Computed values

With r2SCAN, we obtain for As3 Mn2 Na3 Ni1 in P4/nmm, no. 129 a magnetization M of 0.00 Bohr magnetons per atom. Calculations on Mn1 Nb1 Ni2 Sb2 in P-4m2, no. 115 with r²SCAN+rVV10 yield a magnetization M of 0.88 Bohr magnetons per atom. Calculations on B1 Ce1 Co4 in P6/mmm, no. 191 with PBE yield a ρ of 8.62 g/cc, an energy above the convex hull of competing phases of 19 meV atom⁻¹, a cohesive energy per atom of 5.43 eV per atom and a total DOS at the Fermi energy of 1.33 per eV per atom. Calculations on LiV(PO4)F in P-1 with r2SCAN yield a volume of 10.9 Å³ per atom. With r2SCAN, we obtain for Ca1 F6 Na1 Ti1 in P-31c, no. 163 (remark: the magnetic order is undecided) a magnetization M of 0.11 Bohr magnetons per atom. With r²SCAN+rVV10, we obtain for Ba1 Cs1 P7 in P21/m, no. 11 a formation enthalpy of -0.58 eV per atom. With HSE06, we obtain for O12 Re3 Y1 in P63/m, no. 176 a formation enthalpy of -1.96 eV per atom. In the lab, O12 Re3 Y1 (phase not stated) shows a formation enthalpy of -701.9 kcal/mol (298 K). Calculations on KMgFeH7 in R3 with PBE yield a ρ of 2.13 g/cc, an energy above the convex hull of competing phases of 110 meV atom⁻¹ and a cohesive energy per atom of 2.38 eV per atom.